amorphous mixed oxide of indium, gallium and zinc in the atomic proportions 2:1:1, In atom (bonded to 5 O; 3.99 Å from the defect) at interstitial H (charge +1; as a hydroxyl; nearest metals Zn at 2.5 Å, In at 2.6 Å, In at 2.7 Å, In at 2.9 Å and In at 3.2 Å); HSE06 on r2SCAN geometries (remark: such values missed their lab check, which had only other elements; a learned potential made the glass); ¹¹⁵In quadrupole coupling C_Q (eQV_zz/h): -206 MHz
surface decomposition of AlH2F* to AlH2* + F* on the Al termination of Al3Ti(110); rev-vdW-DF2 (remark: this method missed its lab check); activation energy (E_a) relative to the adsorbed reactant state: 0.57 eV; E_a,app (from the gas-phase reactant): -1.27 eV
gas-phase dissociation MgH(iPr)⁺ → Mg(iPr)⁺ + H; ωB97M-V//ωB97X-D3(BJ) (remark: not checked against measurements); ΔE of dissociation at 0 K: 1.68 eV
a-InGaZnO4 model prepared by cooling at 270 K/ps, Zn atom (bonded to 3 O at 1.84 to 1.94 Å), pristine, quenched model 2; r2SCAN (remark: such values missed their lab check; a learned potential made the glass); C_Q (e²qQ/h) of ⁶⁷Zn: 47.6 MHz; electric field gradient asymmetry parameter: 0.51
monoclinic HfO2 [P21/c], Co on Hf's site, net spin 4 μB at charge -1 and 3 μB at charge -2; DD-r2SCAN + one-dimensional multiphonon theory with HSE06 coupling (remark: the host also self-traps holes; from an extrapolated curve; other routes probably dominate; depends on where the coupling is taken; such values missed their lab check badly, and real capture can be far faster); hole capture cross section by direct multiphonon emission at 300 K for the defect in charge state -2: 3.2e-20 cm²
single gas-phase pair of neutral Cr and Mn atoms, lowest-energy state found, separate α and β spatial orbitals; scalar-relativistic r2SCAN (remark: spin-contaminated, so the true ground state's may differ); net unpaired electron count at an internuclear distance of 2.2 Å: 1
gas-phase dissociation CoMe(CO)4⁺ → CoMe(CO)3 + CO⁺; ωB97M-V//ωB97X-D3(BJ) (remark: not checked against measurements; the double hybrid and the other functionals disagree; a ground state's spin is unsure); ΔE of dissociation at 0 K: 7.94 eV
CO adsorbate on an ε-TaN(10-11) slab with N termination; detailed balance with unit sticking on RPBE//rev-vdW-DF2 (remark: the same calculation in rev-vdW-DF2 missed its lab check on binding energies); log10(k_des/s⁻¹) at 200 °C: 4.4; log10(k_des/s⁻¹) at 300 °C: 6.6; log10(k_des/s⁻¹) at 400 °C: 8.1
reactant complex of the gas-phase abstraction Rh(acac)(cod) + OH → Rh(cyclo[CH2CH2CHCHCH2CHCHCH])(acac) + H2O, doublet; acac: acetylacetonate, cod: 1,5-cyclooctadiene; PBE0-D3(BJ)//ωB97X-D3(BJ) (remark: not checked against measurements); enthalpy change from the free reactants at 298 K: -127.1 kJ/mol
near-interface O vacancy in the nitrided SiO2/4H-SiC system on the polar (0001) and (000-1) faces, 0.6 Å into the amorphous SiO2 from interface 2, the C face, (000-1), of 4H-SiC against nitrided SiO2, at a site bonded to 1 C + 1 Si; HSE06 (remark: one site in one model; one charge is only metastable; this method missed its lab check); (0/-1) charge transition level above the VBM of 4H-SiC: 5.18 eV; 0/-1 transition level below the CBM of 4H-SiC: -2.05 eV; defect level (0/-1) above E_V of a-SiO2: 7.45 eV; E_CBM(a-SiO2) − ε(0/-1): 0.02 eV; (0/-2) charge transition level above the VBM of 4H-SiC: 4.41 eV; 0/-2 transition level below the CBM of 4H-SiC: -1.28 eV
bulk cubic (Fm-3m) ZrO2; LDA on r2SCAN+rVV10 geometries (remark: not checked against measurements); ΔE vs. bulk monoclinic (P21/c): 94.9 meV per cation
amorphous mixed oxide of indium, gallium and zinc in the atomic proportions 5:1:3, O atom (bonded to 3 In and 1 Zn at 1.96 to 2.28 Å), pristine, quenched model 2; HSE06 on r2SCAN geometries (remark: such values missed their lab check; a learned potential made the glass); NQCC C_Q for ¹⁷O: -1.48 MHz
amorphous In-Ga-Zn oxide (In:Ga:Zn = 1:1:4), O atom (neighbours Zn at 1.94 Å (which has 4 O), Zn at 1.95 Å (4 O), Zn at 2.01 Å (4 O), Zn at 2.02 Å (3 O); 2.6 Å from the defect) at an O vacancy (charge 0; the missing O was bonded to 1 In and 3 Zn; nearest metals Zn at 1.5 Å, Zn at 1.7 Å, In at 1.9 Å, Zn at 2.5 Å and Zn at 3.6 Å); r2SCAN ΔSCF (remark: not checked against measurements; a learned potential made the glass); O 1s binding energy relative to the average for oxygen in the defect-free film: -0.11 eV
Si(100)-(2×1), with one Cl on each dimer atom, reaction Cl* + Ge2H6 → H* + GeH2(GeH3)Cl, 1.18 nm² cell; r2SCAN+rVV10; final-state (FS) bond length of the new H–Si bond: 1.49 angstrom
non-crystalline In-Zn oxide of metal composition In:Zn = 1:5, Zn atom (bonded to 4 O; 3.48 Å from the defect) at interstitial H (charge -1; as H on metal; nearest metals Zn at 1.7 Å, Zn at 1.9 Å, Zn at 2.3 Å, Zn at 2.6 Å and Zn at 3.1 Å); LAK on r2SCAN geometries (remark: such values missed their lab check; a learned potential made the glass; usually not the lowest form at this charge); C_Q (e²qQ/h) of ⁶⁷Zn: 35.1 MHz
the gas-phase dissociative electron attachment e⁻ + SiMe3(OH) → SiMe2(OH)⁻ + CH3; CCSD(T)//ωB97X-D3(BJ) (remark: not checked against measurements); thermochemical threshold E_th(0 K): 3.00 eV